Simulation summary

crystal & case & theory & remark & adsorption Gibbs free energy ΔG_ads(T, p) at T = 200 °C and p = 10 Pa, harmonic approximation [eV] & adsorption Gibbs free energy ΔG_ads(T, p) at T = 300 °C and p = 10 Pa, harmonic approximation [eV] & adsorption Gibbs free energy ΔG_ads(T, p) at T = 400 °C and p = 10 Pa, harmonic approximation [eV] \\
\hline
Al(acac)(CH3)2 on the Cu(111) surface & acac: acetylacetonate & rev-vdW-DF2 & this method missed its lab check on binding energies & 0.57 & 0.83 & 1.09 \\